{"compound": "GaAlN2", "space_group": "P3m1", "system": "(11-20) surface, 7.9 Å film", "method": "PBE0@PBE", "ionization energy [eV]": 6.95}